DFT results

Li3AmSb2 (space group P-3m1) (at 300 K) was studied in DFT (r2SCAN), where its frequency below which heat is carried in 100 nm grains (50%) equals 46 cm-1 and its frequency below which heat is carried in 100 nm grains (90%) equals 78 cm-1.
Cu3ScO6 (space group Cmmm) was studied in DFT (r2SCAN), where its mean on site force constant (Cu) equals 326 N/m, its mean on site force constant (Sc) equals 168 N/m and its mean on site force constant (O) equals 213 N/m.
Gd2 S2 Te1 (space group P-3m1) (temp. 600 K) was studied in r²SCAN+rVV10, where its lattice thermal conductivity equals 1.8 W/(m K), its isotopically pure lattice thermal conductivity equals 1.8 W/(m K), its lattice thermal conductivity in 100 nm grains equals 1.4 W/(m K), its lattice thermal diffusivity equals 1.2 mm²/s, its isochoric heat capacity equals 1.52 MJ/(m³ K) and its heat capacity weighted anharmonic linewidth percent of frequency equals 3.3.
Within DFT (r2SCAN), TlIn3S5 (space group C2/m) is found to have an electronic permittivity of 6.99, an ionic permittivity of 17.4, a refractive index of 2.64, a birefringence of 0.095, a reflectance below the gap of 0.204 and an electronic polarisability of 34.8 Å³ per formula unit.